DFT results

formula & space group & theory & remark & formation energy from the elements [eV per atom] \\
\hline
Ru2Co5Ni & I4/mmm & HSE06 & doubtful: the cell isn't fully relaxed & -0.04 \\
ReMo3S2Se4Te2 & P3m1 & r2SCAN+D3(BJ) & doubtful: it includes the strain energy of another functional's geometry & -0.57 \\